{"compound": "K2Cd2STeSe", "space_group": "Cm", "method": "DFT (PBEsol)", "remark": "doubtful", "mean electronic relative permittivity": 5.723, "long-wavelength refractive index (mean over directions)": 2.392}
{"compound": "Sm2Ti2O5S2(101) surface", "space_group": "I4/mmm", "system": "thickness t = 3.7 Å", "method": "r2SCAN meta-GGA", "surface energy [J/m²]": 0.74}
{"compound": "Cd2Zn2SeTe3", "space_group": "P3m1", "system": "substitutional Sb on the Te site (site 2 of 3), substituted fraction x = 1/12", "method": "DFT-LDA", "remark": "doubtful: the moment doesn't fit the electron count, so bands are partly filled on this k-mesh", "net spin moment of the cell [μB]": 0.620, "largest spin moment on one atom [μB]": 0.276}
{"compound": "Ti4AuC2As", "space_group": "P-6m2", "method": "rMS-RPBEl", "density of states within about 0.2 eV of the Fermi level [states/eV per atom]": 0.686}
{"compound": "TiMoNi4Si9", "space_group": "Cm", "method": "HSE06 hybrid DFT", "density of states within about 0.4 eV of the Fermi level [states/eV per atom]": 0.285}
{"compound": "ScRhGa5", "space_group": "P4/mmm", "method": "HSE03", "density of states within about 0.4 eV of the Fermi level [states/eV per atom]": 0.254}
{"compound": "Mg4Rh5Zn", "space_group": "P4/mmm", "method": "r2SCAN meta-GGA", "density of states within about 0.4 eV of the Fermi level [states/eV per atom]": 0.659}
{"compound": "Sr2RhGa", "space_group": "R3m", "method": "MACE-MPA-0 (machine-learned potential)", "lowest optical phonon at the zone centre (negative if imaginary) [cm⁻¹]": 69.95}
{"compound": "PtS2(001) surface", "space_group": "Fd-3m", "system": "thickness t = 7.5 Å", "method": "HISS+SOC", "calculated band gap [eV]": 1.04, "measured": "bulk PtS2 (P-3m1): band gap = 0.95 eV (layer-type structure)"}
{"compound": "Cr3MnO8", "space_group": "Cm", "method": "r2SCAN0", "calculated band gap [eV]": 1.91}
{"compound": "PtBi2", "space_group": "Pnnm", "system": "(110) surface, 8.6 Å film", "method": "DFT-LDA", "remark": "doubtful: it includes the strain energy of another functional's geometry", "surface energy [J/m²]": 0.92}
{"compound": "CoNi2Cu", "space_group": "R-3m", "method": "DFT (PBEsol)", "magnetic moment [μB per atom]": 0.68}
{"compound": "TiCoGe2", "space_group": "P4/nmm", "system": "(100) surface, 7.4 Å film", "method": "HSE06 hybrid DFT", "calculated band gap [eV]": 0.00}
{"compound": "V3Se", "space_group": "Pm-3n", "method": "RPA@r2SCAN", "formation energy [eV per atom]": -0.29}
{"compound": "V2CrMn", "space_group": "Fm-3m", "method": "vdW-DF2", "density of states within about 0.2 eV of the Fermi level [states/eV per atom]": 0.713, "mean Fermi velocity [10⁵ m/s]": 4.203}
{"compound": "InSbO3", "space_group": "R3m", "system": "substitutional Pb on the Sb site, substituted fraction x = 1/7", "method": "MS0", "net spin moment of the cell [μB]": 1, "largest spin moment on one atom [μB]": 0.246}